Simulation summary

tetragonal SrTiO3 (I4/mcm), Re on Ti's site, charge +2, spin 1/2, about C1 symmetry
functional: DD-PBE0 on HSE06 geometries
remark: some of the distortion may be the host's own
spin population summed over all O atoms: 0.30 electrons
spin population summed over all Re atoms: 0.63 electrons
spin population summed over all Sr atoms: 0.01 electrons
spin population summed over all Ti atoms: 0.07 electrons

rutile SnO2 (P42/mnm), Pd on Sn's site, charge -1, spin 1/2, about C2h symmetry
functional: PBEsol on HSE06 geometries
spin population summed over all O atoms: 0.41 electrons
spin population summed over all Pd atoms: 0.52 electrons
spin population summed over all Sn atoms: 0.06 electrons

baddeleyite (zirconia), complex formed by a substitutional tantalum impurity at the zirconium site and a substitutional strontium impurity at the zirconium site (Ta(Zr)–Sr(Zr)), charge 0, spin 1/2, about C1 symmetry
functional: DD-PBE0 on HSE06 geometries
remark: this charge is never the stable one
spin population summed over all O atoms: 1.01 electrons
spin population summed over all Sr atoms: 0.02 electrons
spin population summed over all Ta atoms: 0.00 electrons
spin population summed over all Zr atoms: -0.03 electrons